DFT results

At the LAK level, Cr3MnSi4 (R3) (remark: doubtful) shows a total magnetic moment per atom of 0.72 μB per atom. At the DFT (PBE) level, monoclinic hafnium dioxide (+1% (001) biaxial strain) shows a harmonic average of the effective mass of holes over crystal directions of 2.323 m_0 and an avg. in-plane stress (+ = tension) of 3.951 GPa. At the DFT (PBEsol) level, Zn3As2S2Cl8 (C2/m) shows an average distance from the As site to its 7 nearest neighbors of 2.877 Å. According to revPBE, HfLu (P-6m2) has a density of states N(E) averaged over approximately E_F ± 0.2 eV of 1.248 states/eV per atom and a mean carrier speed at the Fermi energy of 2.821 10⁵ m/s. At the rev-vdW-DF2 level, ordered PtS0.2Se1.2Te0.6 (P3m1) (+1% (0001) biaxial strain) shows a density of states N(E) averaged over approximately E_F ± 0.4 eV of 0.356 states/eV per atom, an E(ε) − E(0) of 2.160 meV atom⁻¹ and an avg. in-plane stress (+ = tension) of 1.615 GPa. According to DFT (PBE), CoNiGeSi (P2_1/m) has a density of states N(E) averaged over approximately E_F ± 0.2 eV of 0.360 states/eV per atom. At the MACE-MPA-0 (machine-learned potential) level, Si3GeSn2 (Imm2) (+2% (001) biaxial strain) shows an E(ε) − E(0) of 4.067 meV atom⁻¹ and an avg. in-plane stress (+ = tension) of 1.249 GPa. At the PBE+U level, CsCuCoF5 (C2/c) shows a highest spin magnetic moment among all atomic sites of 2.780 Bohr magnetons. At the DFT (PBEsol) level, TiSi2C2Sn (P3m1) shows a lattice constant a of 3.090 Å, a c of 10.26 Å, a mass density of 4.832 g/cm3, a mean nearest-neighbor separation of 2.066 Å, a minimum first-shell distance around C of 1.874 Å and a d_max from C to its first coordination shell of 1.905 Å. According to DFT (PBEsol), TiTaO4 (Cmmm) (-0.5% (100) biaxial strain) has a total magnetic moment per atom of 0.09 μB per atom. According to DFT (PBEsol), Sc6InN7 (R-3m) (under 6 GPa) has an average volume per atom of 11.1 Å³ per atom. At the r2SCAN+rVV10+SOC level, YSc2Ga2N5 (Imm2) (on the lattice of YSc2In2N5) shows a harmonic average of the effective mass of holes over crystal directions of 0.523 m_0. According to PET-OMAD-S (machine-learned potential), wurtzite cadmium(II) selenide (P6_3mc) (+0.8% (11-20) biaxial strain) has a softest optical mode frequency at q = 0 (negative if unstable) of 33.15 cm⁻¹. According to PET-OMAD-S (machine-learned potential), LiAg3Cl2Br2 (P4mm) (under uniaxial strain of -1% in the [100] direction) has an E(ε) − E(0) of 0.160 meV atom⁻¹ and a σ_uniaxial (tensile > 0) of -0.256 GPa. According to HSE06 hybrid DFT, GeSi2 (C2/m) has a calculated band gap of 1.12 eV. According to HSE06@PBE, orthorhombic potassium tetrathioantimonate (+2% (001) biaxial strain) has a calculated band gap of 3.22 eV. At the DFT (PBEsol) level, Ru4Pt2NiAl7 (P4mm) (at 4 GPa) shows a density of states N(E) averaged over approximately E_F ± 0.4 eV of 0.437 states/eV per atom. According to HSE06@PBE, SnWO5 (Pmc2_1) (under uniaxial strain of -2% in the [001] direction) has a calculated direct band gap of 3.601 eV. According to DFT (PBE), ordered CuIn0.5Al0.5O2 (C2/m) (remark: doubtful) has a mean high-frequency relative permittivity of 5.385. At the DFT-LDA level, Zn2InSc3O8 (R-3m) (remark: doubtful) shows a harmonic average of the effective mass of holes over crystal directions of 0.939 m_0. At the DFT-LDA level, Ga2AlAs3 (Imm2) (+1% (001) biaxial strain) shows a softest optical mode frequency at q = 0 (negative if unstable) of 76.77 cm⁻¹. According to MACE-MPA-0 (machine-learned potential), PTaO4 (Cmmm) has an average volume per atom of 10.3 Å³ per atom. According to PET-MAD-S 1.6 (machine-learned potential), Cu2ZnHfSe4 (I-42m) has an incompressibility of 66 GPa. At the DFT (PBEsol) level, BaSrHfTiO6 (Pmmm) (-0.75% uniaxial strain along [001]) shows an average volume per atom of 13.1 Å³ per atom. At the PET-OMat-S (machine-learned potential) level, gallium orthotantalate (GaTaO4) (Cmc2_1) (+1% (010) biaxial strain) shows an average volume per atom of 13.1 Å³ per atom. At the MACE-MPA-0 (machine-learned potential) level, ordered Zr0.5Hf0.5O2 (P-4m2) shows a formation energy per atom of -3.59 eV per atom. At the GFN1-xTB (tight binding) level, ordered Ge0.5Si2.5N4 (I-4) (+2% (110) biaxial strain) shows a m_e* of 0.89 m_0. At the DFT (PBE) level, Pb2ZnS2Se (P3m1) (lattice parameters set to Pb2SnS2Se values) shows a calculated direct band gap of 0.901 eV. At the DFT (PBEsol) level, LiCuS (F-43m) (under 4 GPa) (remark: doubtful) shows a static dielectric constant ε_0 of 10.3. According to DFT (PBEsol), aluminium (Al) (P6/mmm) has a calculated band gap of 0.00 eV. When Al (Fm-3m) is measured, the band gap is 0 eV (a metal, no gap). According to DFT (PBE), RbBa4Sb3O (I4/mcm) (-1% (001) biaxial strain) has an out-of-plane strain normal to (001) of 0.613 %. According to PBEsol+D3, KLaSn2O6 (I-42m) (-1.5% (001) biaxial strain) has a calculated direct band gap of 1.572 eV.